Computed values

| crystal | functional | remark | result |
|---|---|---|---|
| reaction cyclo[C(C(C)2)CHCHC(CH2)CHCH]* → cyclo[C(CC)CHCHC(CH2)CHCH]* + C* on Ru(0001) | r²SCAN+rVV10//rev-vdW-DF2 | the same calculation in rev-vdW-DF2 missed its lab check | E_TS − E_IS, with the adsorbed reactant as initial state 1.06 eV |
| decomposition of surface-bound BCl₃ to surface-bound BCl₂ and chlorine adatom on Mo(321) | rev-vdW-DF2 | this method missed its lab check; a reactant or product has no intact minimum | E_TS − E_IS, with the adsorbed reactant as initial state 0.03 eV; apparent activation barrier, referenced to the gas-phase reactant -2.33 eV |